| Crystal | Theory | TS Ta···Br distance (bond cleavage) [Å] | Magnitude of the imaginary frequency at the transition state in the rigid-slab approximation [cm-1] | net adsorbate charge at the transition state from Bader analysis [e] | ZPE(TS) − ZPE(reactant state) [eV] |
|---|---|---|---|---|---|
| TaNBr4* → TaNBr3* + Br* on the N-terminated ε-TaN(10-11) surface | rev-vdW-DF2 | 3.39 | 43 | -1.66 | -0.01 |
| loss of one Br atom from adsorbed TaBr4 to the surface, forming TaBr3* and Br*, on Al-terminated Al3Ta(110) | rev-vdW-DF2 | 3.42 | 60 | -1.91 | -0.01 |